RPBE gives the (110) surface plane of YNiSn3 [Cmmm] an E_ads(H) from RPBE of -0.06 eV, a *CH3 adsorption energy ΔE from RPBE of 0.72 eV and a ΔE(*H) − ΔE(*CH3) (GGA-RPBE) of -0.78 eV.

RPBE gives the (110) surface of LiPdCuSn [F-43m] an E_ads(H) from RPBE of -0.04 eV.

RPBE gives the (010) surface plane of ScMg2Ni [Cmcm] an E_ads(H) from RPBE of -0.63 eV, a *CO adsorption energy ΔE from RPBE of -1.41 eV and a ΔE(*H) − ΔE(*CO) (GGA-RPBE) of 0.79 eV.

RPBE gives the (0001) surface plane of Ti3Cd2B4 [P-3m1] (slab: large) an E_ads(H) from RPBE of 0.36 eV.

RPBE predicts that the (011) surface of Rh4GaGeAs2 [Pm] has an E_ads(H) from RPBE of -0.14 eV.

RPBE gives the (103) surface plane of SmNi2Si2 [I4/mmm] an E_ads(H) from RPBE of -0.31 eV, an E_ads(N) from RPBE of -0.63 eV and a RPBE adsorption energy of H relative to that of N of 0.32 eV.

RPBE gives the (010) surface of Pt3BiSb2 [Cmcm] an E_ads(H) from RPBE of 0.04 eV.

RPBE predicts that the (001) surface of Ce2Pt6Ga [C2/m] has an E_ads(H) from RPBE of -0.04 eV, a *CH3 adsorption energy ΔE from RPBE of 1.19 eV and a ΔE(*H) − ΔE(*CH3) (GGA-RPBE) of -1.22 eV.

RPBE predicts that the (0001) surface plane of BaCu [P63/mmc] has an E_ads(H) from RPBE of -0.39 eV, a *CO adsorption energy ΔE from RPBE of -0.50 eV and a ΔE(*H) − ΔE(*CO) (GGA-RPBE) of 0.11 eV.

RPBE predicts that Mg2NiZn3 [R-3m] has an E_ads(H) from RPBE of -0.11 eV.

RPBE gives the (101) surface of RhIrP [P4/nmm] an E_ads(H) from RPBE of -0.18 eV, an E_ads(S) from RPBE of -0.62 eV and a RPBE adsorption energy of H relative to that of S of 0.44 eV.

RPBE predicts that the (001) surface plane of Ta2Ru3 [I4/mmm] (slab: large) has an E_ads(H) from RPBE of -0.37 eV.

RPBE predicts that the (111) surface plane of CoPd [Cmcm] has an E_ads(H) from RPBE of -0.23 eV.

RPBE gives the (105) surface of MnPd5Cd4 [P4/mmm] an E_ads(H) from RPBE of -0.19 eV.

RPBE gives the (0001) surface plane of Li3Au2Ge2 [R-3m] an E_ads(H) from RPBE of 0.50 eV, an E_ads(Cl) from RPBE of -1.53 eV and a RPBE adsorption energy of H relative to that of Cl of 2.02 eV.

RPBE gives the (11-21) surface of HfSn2 [P6222] an E_ads(H) from RPBE of -0.40 eV.